Benchmark for Nd3Ga3Ge2O10S3 (P-62c)

Lattice constant c. In the lab it is 7.337 Å (hexagonal, single crystal). Calculations give 7.429 Å with LAK, 7.407 Å with DFT-PBE, 7.354 Å with PBE+D3, 7.503 Å with BLYP, 7.359 Å with PBE0, 7.316 Å with DFT-PBEsol, 7.252 Å with DFT (LDA), 7.36 Å with rev-vdW-DF2, 7.361 Å with hybrid DFT (HSE06), 7.357 Å with DFT (r2SCAN), 7.344 Å with revPBE+D3, 7.334 Å with r2SCAN+D3, 7.354 Å with optB86b-vdW and 7.366 Å with revTPSS.

Lattice constant a. Measurements give 10.016 Å (hexagonal, single crystal). Calculations give 10.17 Å with DFT-PBE, 10.2 Å with B3LYP, 10.06 Å with DFT (r2SCAN), 10.05 Å with MS2, 10.07 Å with PBE0, 10.02 Å with DFT-PBEsol, 10.03 Å with r2SCAN+D4, 10.04 Å with r2SCANh, 10.04 Å with AM05, 10.07 Å with optB86b-vdW, 9.905 Å with DFT (LDA), 10.07 Å with hybrid DFT (HSE06), 10.06 Å with vdW-DF3-opt2 and 10.08 Å with revPBE+D3.